compound  symmetry  theory  result
Ta4Ca3O12F2  R-3m, No. 166  DFT-r2SCAN  rigidity modulus 97 GPa; modulus of elasticity 239 GPa
Mn9Ge  P4/m  DFT-r2SCAN  rigidity modulus 55 GPa; modulus of elasticity 134 GPa
TiSi2N4  R-3m  DFT-r2SCAN  rigidity modulus 80 GPa; modulus of elasticity 189 GPa
ThCaC3  Cmcm, No. 63  DFT-r2SCAN  rigidity modulus 49 GPa; modulus of elasticity 124 GPa
NbCuF8  P2/c, No. 13  r2SCAN+rVV10  rigidity modulus 17 GPa; modulus of elasticity 43 GPa
TaLaO4  Pna21, No. 33  DFT-r2SCAN  rigidity modulus 70 GPa; modulus of elasticity 182 GPa
Ga38Co39Zr3  P4/m, No. 83  DFT-r2SCAN  rigidity modulus 78 GPa; modulus of elasticity 203 GPa
SnHfY  P4/nmm, No. 129  DFT-r2SCAN  rigidity modulus 42 GPa
GaCaI3  Pnma, No. 62  DFT-r2SCAN  rigidity modulus 5 GPa; modulus of elasticity 13 GPa
Ir4Sb5Te3  R3  DFT-r2SCAN  rigidity modulus 65 GPa; modulus of elasticity 168 GPa
Sc2Mg2Te5  P63/mmc, No. 194  DFT-r2SCAN  rigidity modulus 16 GPa; modulus of elasticity 40 GPa
Rh3ReW2  P2/c, No. 13  DFT-r2SCAN  rigidity modulus 176 GPa; modulus of elasticity 447 GPa
Cs3BiSe4  P212121  r2SCAN+rVV10  rigidity modulus 6 GPa; modulus of elasticity 17 GPa
LaCaKF6  Cmcm, No. 63  DFT-r2SCAN  rigidity modulus 31 GPa; modulus of elasticity 80 GPa
TlBaCaY(C2O4)4·8H2O  I-4, No. 82  r2SCAN+rVV10  rigidity modulus 8 GPa; modulus of elasticity 22 GPa
AlGaHf2  Amm2, No. 38  DFT-r2SCAN  rigidity modulus 75 GPa; modulus of elasticity 189 GPa
ZrRh3Ge2  P63/mmc  DFT-r2SCAN  rigidity modulus 76 GPa; modulus of elasticity 203 GPa
Sc4Cu3Ba3O12  I4/mcm, No. 140  r2SCAN+U  rigidity modulus 70 GPa; modulus of elasticity 179 GPa
Ga2CuMg  Cmcm, No. 63  DFT-r2SCAN  rigidity modulus 46 GPa; modulus of elasticity 116 GPa
In5Pr12As9  P31m, No. 157  r2SCAN+rVV10  rigidity modulus 38 GPa; modulus of elasticity 97 GPa
AlZrNi2  Fm-3m, No. 225  DFT-r2SCAN  rigidity modulus 36 GPa; modulus of elasticity 100 GPa
K3NaC24  Pmm2  DFT-r2SCAN  rigidity modulus 80 GPa; modulus of elasticity 194 GPa
Hf3MgB8  P6/mmm, No. 191  DFT-r2SCAN  rigidity modulus 223 GPa; modulus of elasticity 505 GPa
Ni2Mn  C2/m, No. 12  DFT-r2SCAN  rigidity modulus 96 GPa; modulus of elasticity 243 GPa